Computed values

compound	symmetry	case	functional	result
NbTa2K3O9	Cmmm	neutral F interstitial, simulation box of 30 atoms	r2SCAN	largest atomic shift in the host crystal 0.804 angstrom
Sn3Si5C6Ge2	P1	Al substituting for Si (site 5 of 5), 1 in 10	r2SCAN	a 3.369 angstrom; length of lattice vector b 6.099 angstrom; c-axis length 11.97 angstrom; average of the 4 shortest interatomic distances from the doping site 2.192 angstrom; relative change in mean atomic volume 0.396 %